First-principles data

With DFT (LDA), we obtain for PtSnS4 (space group No. 12) (remark: doubtful: the gap is so narrow that the bands may be inverted) an average electron effective mass of 0.36 m_0.

With DFT (PBEsol), we obtain for paraelectric lithium metatantalate (P = 16 GPa) an average electron effective mass of 0.67 m_0.

Calculations on ordered Si0.75Ge0.25O2 (space group No. 1) with DFT (r2SCAN) yield an average electron effective mass of 0.63 m_0.

With PBE+D4, we obtain for Ba2H3NO6 (space group No. 189) (-1% strain applied along the [0001] axis) an average electron effective mass of 3.80 m_0.

With DFT (PBEsol), we obtain for ordered Ge0.5Si0.5O2 (space group No. 9) an average electron effective mass of 0.53 m_0.

With DFT (LDA), we obtain for wurtzite carborundum an average electron effective mass of 0.36 m_0. In the lab, SiC (phase not stated) shows an electron mass of 0.6 m_e (mean value).

With DFT (PBE), we obtain for TiZrSrBaO6 (space group No. 47) (P = 4 GPa) an average electron effective mass of 0.61 m_0.

Calculations on AlPO4 (aluminum orthophosphate) (space group No. 82) (under biaxial strain of -2.25% in the (001) plane, other dimensions fixed) with DFT (r2SCAN) yield an average electron effective mass of 0.55 m_0.

With DFT (PBEsol), we obtain for Ta2O5 (tantalum(V) oxide) (space group No. 59) (-1.5% strain applied along the [001] axis) an average electron effective mass of 0.40 m_0.

With DFT (PBE), we obtain for WO3 (space group Cmcm) (+1.2% uniaxial strain along [001]) an average electron effective mass of 0.35 m_0. When unstrained WO3 (P21/c) is measured, the electron mass is 0.9 m_e (298 K, approximate value).

With DFT (LDA), we obtain for ordered Hf0.5Ti0.5O2 (space group No. 109) an average electron effective mass of 1.19 m_0.

With PBE+D3(BJ), we obtain for ordered MgS0.625Se0.375 (space group No. 156) an average electron effective mass of 0.24 m_0.